PBEsol on HSE06 geometries run on baddeleyite-type HfO2, Si_Hf–V_O center, charge +1, spin 1/2, on the O site with 3 Hf at a mean 2.08 Å, about C1 symmetry, nucleus: Hf with 6 O at 2.02 to 2.29 Å, 3.8 Å from the atom with the most spin (remark: hardly checked against measurements for such a metal; this charge is never the stable one; the orbital term is left out, and may be large; the isotropic part lacks core polarization) finished: A_iso(¹⁷⁷Hf) = 247 MHz, ¹⁷⁷Hf anisotropic hyperfine parameter b (A∥ = a + 2b) = 11.2 MHz